First-principles data

Calculations on CoCu2In2 (space group P3m1, No. 156) (under 8 GPa) with PET-OMat-S (machine-learned potential) (remark: without LO-TO splitting) yield a highest optical phonon frequency at Γ of 243 cm^-1.
With DFT-r2SCAN, we obtain for NbWV4 (space group F-43m, No. 216) a V/N of 14.6 Å3/atom.